Y5ZrIr6 (Immm) by r²SCAN => ε2^inter(3 eV) 8.9, ε2^inter(5 eV) 12
Mg2AgIn (P4/mmm) by r²SCAN => ε2^inter(3 eV) 6.4, ε2^inter(5 eV) 1.5
Mg4AgZn (I422) by r²SCAN => ε2^inter(3 eV) 4.8, ε2^inter(5 eV) 1.0
YPd8 (I4/mmm) by r²SCAN => ε2^inter(3 eV) 13, ε2^inter(5 eV) 6.5
Zr3Ti (Imm2) by r²SCAN => ε2^inter(3 eV) 16, ε2^inter(5 eV) 7.7
CaRhPdAs2 (I-4m2) by r²SCAN => ε2^inter(0.5 eV) 57, ε2^inter(0.75 eV) 33, ε2^inter(1 eV) 19, ε2^inter(1.25 eV) 14, ε2^inter(1.5 eV) 13, ε2^inter(2 eV) 9.6
RuRh3Ga4 (P4/mmm) by r²SCAN => ε2^inter(3 eV) 13, ε2^inter(5 eV) 4.7
La4PtAg3 (Pmm2) by r²SCAN => ε2^inter(0.5 eV) 77, ε2^inter(0.75 eV) 45, ε2^inter(1 eV) 34, ε2^inter(1.25 eV) 26, ε2^inter(1.5 eV) 18, ε2^inter(2 eV) 9.1
Cu5Zn4Ga (P4/mmm) by r²SCAN => ε2^inter(0.5 eV) 39, ε2^inter(0.75 eV) 11, ε2^inter(1 eV) 7.9, ε2^inter(1.25 eV) 3.7, ε2^inter(1.5 eV) 5.1, ε2^inter(2 eV) 8.6
Fe4Ir2AlSi (P-4m2) by r²SCAN => ε2^inter(3 eV) 12, ε2^inter(5 eV) 9.2
Sr5CaAu6 (Immm) by r²SCAN => ε2^inter(0.5 eV) 12, ε2^inter(0.75 eV) 5.5, ε2^inter(1 eV) 4.5, ε2^inter(1.25 eV) 4.6, ε2^inter(1.5 eV) 4.6, ε2^inter(2 eV) 4.1
SrAg4F12 (Im-3m) by r²SCAN => ε2^inter(3 eV) 0.84, ε2^inter(5 eV) 0.15